First-principles data

(010)-oriented orthorhombic B4Ga2TiW2 surface in Immm, orthorhombic by DFT-r2SCAN => vacuum work function 3.83 eV
AuAl in Pnma, (011) surface by DFT (LDA) => specific surface energy 1.20 J/m2
monoclinic AlO6TaYb2 in P2_1/c, monoclinic by DFT-r2SCAN (remark: with spin-orbit coupling) => E_hull (compound itself excluded from the hull) 47 meV per atom
Ca2Sc2O5 in Pnma by DFT-HSE06 => theoretical minimum direct band gap 5.39 eV